Computed values

defect chalcopyrite zinc gallium sulfide (100) surface (space group I-4, no. 82) | r2SCAN+rVV10 (remark: about 0.6 eV less on a face of like energy) | semilocal electron affinity: 4.42 eV | semilocal ionisation energy: 7.36 eV
Sr8Cu8BrF31 (space group Cm, no. 8) | r2SCANh | volume: 14.4 Å³ per atom